First-principles data

Q: What does r2SCAN molecular dynamics give for the O PKA in hafnium(IV) oxide (monoclinic baddeleyite structure, axes a < b < c, β = 99°, bonded to 4 Hf, 192-atom cell at 0 K, kicked about 3° off [100], 61° from pointing at a bonded neighbour, on a line that passes 1.1 Å from the O atom 2.8 Å ahead, one trajectory after a recoil of 42.8 eV)?
A: The PKA displacement at t = 314.52 fs is 7.22 Å and the PKA displacement at t = 468.27 fs is 7.20 Å.

Task: estimate the r2SCAN molecular dynamics result for a recoiling Sb atom in GaSb (space group F-43m) (bonded to 4 Ga, 144-atom cell at 0 K, kicked about 3° off [111], 68° from pointing at a bonded neighbour, on a line that passes 2.3 Å from the Ga atom 4.5 Å ahead, one trajectory after a recoil of 11.9 eV).
Answer: PKA displacement at t = 7.8 fs 0.34 Å, PKA displacement at t = 10.44 fs 0.45 Å, PKA displacement at t = 15.8 fs 0.67 Å, PKA displacement at t = 24.12 fs 1.01 Å, PKA displacement at t = 35.7 fs 1.45 Å and PKA displacement at t = 51.2 fs 2.01 Å

Task: estimate the r2SCAN molecular dynamics result for the S PKA in moly disulfide (2H polytype, bonded to 3 Mo, 150-atom cell at 0 K, at r2SCAN+rVV10's lattice, kicked about 3° off [0001], 47° from pointing at a bonded neighbour, on a line that passes 0.2 Å from the S atom 3.1 Å ahead, one trajectory after a recoil of 32.6 eV).
Answer: PKA displacement at t = 444.5 fs 2.13 Å and PKA displacement at t = 663.16 fs 2.83 Å

Q: What does r2SCAN molecular dynamics give for the W PKA in tungsten(IV) sulfide (2H polytype, bonded to 6 S, 150-atom cell at 0 K, at r2SCAN+rVV10's lattice, kicked about 3° off [10-10], 65° from pointing at a bonded neighbour, on a line that passes 1.4 Å from the W atom 2.8 Å ahead, one trajectory after a recoil of 35.7 eV)?
A: The PKA displacement at t = 8.59 fs is 0.52 Å, the PKA displacement at t = 12.48 fs is 0.74 Å, the PKA displacement at t = 18.64 fs is 1.07 Å, the PKA displacement at t = 27.71 fs is 1.52 Å, the PKA displacement at t = 43.44 fs is 2.04 Å and the PKA displacement at t = 62.55 fs is 2.31 Å.

Task: estimate the r2SCAN molecular dynamics result for the O PKA in disilicon dinitride oxide (sinoite structure, axes c < b < a, bonded to 2 Si, 200-atom cell at 0 K, kicked along [-0.39 1 -0.21], 48° from pointing at a bonded neighbour, on a line that passes 0.6 Å from the N atom 2.6 Å ahead, one trajectory after a recoil of 22.6 eV).
Answer: PKA displacement at t = 27.6 fs 3.04 Å, PKA displacement at t = 41.95 fs 4.01 Å, PKA displacement at t = 63.44 fs 4.61 Å, PKA displacement at t = 92.28 fs 5.05 Å, PKA displacement at t = 138.72 fs 5.32 Å and PKA displacement at t = 210.78 fs 5.49 Å

Q: What does r2SCAN molecular dynamics give for the As PKA in ordered In0.5Ga0.5As (CuAu-ordered zinc blende structure, bonded to 2 Ga and 2 In, 144-atom cell at 0 K, kicked about 3° off [-1-1-1], 2° from pointing at a bonded neighbour, on a line that passes 0.1 Å from the In atom 2.6 Å ahead, one trajectory after a recoil of 11.9 eV)?
A: The PKA displacement at t = 676.32 fs is 0.06 Å.

Q: What does r2SCAN molecular dynamics give for the Al PKA in aluminium nitride (space group #186) (wurtzite structure, bonded to 4 N, 192-atom cell at 0 K, kicked along [-0.52 1 -0.48 0.13], 41° from pointing at a bonded neighbour, on a line that passes 0.4 Å from the Al atom 3.1 Å ahead, one trajectory after a recoil of 61.6 eV)?
A: The PKA displacement at t = 3.22 fs is 0.67 Å, the PKA displacement at t = 4.86 fs is 0.99 Å, the PKA displacement at t = 7.16 fs is 1.41 Å, the PKA displacement at t = 10.94 fs is 2.01 Å, the PKA displacement at t = 16.42 fs is 2.60 Å and the PKA displacement at t = 24.14 fs is 3.02 Å.

Task: estimate the r2SCAN molecular dynamics result for a recoiling N atom in BN (space group F-43m) (bonded to 4 B, 184-atom cell at 0 K, kicked along [0.75 0.4 1], 54° from pointing at a bonded neighbour, on a line that passes 0.9 Å from the N atom 2.4 Å ahead, one trajectory after a recoil of 32.6 eV).
Answer: PKA displacement at t = 27.35 fs 2.73 Å, PKA displacement at t = 38.51 fs 2.71 Å, PKA displacement at t = 58.91 fs 2.09 Å, PKA displacement at t = 86.69 fs 1.92 Å and PKA displacement at t = 130.15 fs 2.34 Å

Q: What does r2SCAN molecular dynamics give for a recoiling F atom in AlF3 (α-AlF3 structure, bonded to 2 Al, 176-atom cell at 0 K, kicked about 3° off [10-10], 49° from pointing at a bonded neighbour, on a line that passes 0.3 Å from the F atom 5.0 Å ahead, one trajectory after a recoil of 29.7 eV)?
A: The PKA displacement at t = 30.27 fs is 2.67 Å, the PKA displacement at t = 45.41 fs is 3.20 Å, the PKA displacement at t = 70.15 fs is 3.16 Å, the PKA displacement at t = 101.1 fs is 3.50 Å, the PKA displacement at t = 151.48 fs is 3.95 Å and the PKA displacement at t = 226.79 fs is 4.40 Å.

Task: estimate the r2SCAN molecular dynamics result for the Al PKA in aluminium arsenide (space group #216) (bonded to 4 As, 144-atom cell at 0 K, kicked along [-1 0.15 0.55], 46° from pointing at a bonded neighbour, on a line that passes 1.1 Å from the As atom 4.6 Å ahead, one trajectory after a recoil of 29.7 eV).
Answer: PKA displacement at t = 3.88 fs 0.56 Å, PKA displacement at t = 5.47 fs 0.79 Å, PKA displacement at t = 7.1 fs 1.01 Å, PKA displacement at t = 11.33 fs 1.57 Å, PKA displacement at t = 16.56 fs 2.23 Å and PKA displacement at t = 24.2 fs 3.09 Å